Simulation summary

CdHg2In3Sb3O3 (space group Cm) by r2SCAN → average distance from the O site to its 4 nearest neighbors 2.596 Å